Simulation summary

When Ta_Cr in Cr1 K1 Li1 O4 (No. 82) (substitution level 1/4) is calculated with DFT-PBEsol, the net spin moment of the cell is 1 μB.
We ran optPBE-vdW on neutral V_U (site 1 of 2) in Ca1 O8 Sr1 U2 (No. 10) (24 atoms/cell) and found that its net spin moment of the cell is 2 μB and its largest spin moment on one atom is 0.702 μB.
When Re substituting for Al (site 1 of 2) in CaAl2O4 (P21/m) (1 in 8) is calculated with r2SCAN+rVV10, the net spin moment of the cell is 2 μB.
We ran DFT (r2SCAN) on Al_Zn in Cr1 La2 O6 Zn1 (No. 148) (substitution level 1/4) and found that its net spin moment of the cell is 9 μB and its largest spin moment on one atom is 2.299 μB.
We ran TASK on neutral Ca_i in Br1 Ca2 H3 (No. 164) (54 atoms/cell) and found that its net spin moment of the cell is 2 μB and its largest spin moment on one atom is 0.357 μB.
We ran DFT (LDA) on neutral V_Al in Al1 As1 Se3 (No. 12) (30 atoms/cell) (remark: doubtful) and found that its net spin moment of the cell is 0.002 μB and its largest spin moment on one atom is 0.000 μB.
We ran DFT (r2SCAN) on Mo_Mn in Mn1 Sb2 Yb1 (No. 129) (substitution level 1/8) (remark: doubtful: the moment doesn't fit the electron count, so bands are partly filled on this k-mesh) and found that its net spin moment of the cell is 1.444 μB and its largest spin moment on one atom is 4.115 μB.
We ran r2SCAN+rVV10 on Si substituting for Sb in K4Cu2SbBi (Amm2) (1 in 4) and found that its net spin moment of the cell is 1 μB and its largest spin moment on one atom is 0.121 μB.